First-principles data

LuInSe2 (R-3m) by r2SCAN+rVV10 => bulk modulus 45 GPa, shear modulus of elasticity 27 GPa, modulus of elasticity in tension 67 GPa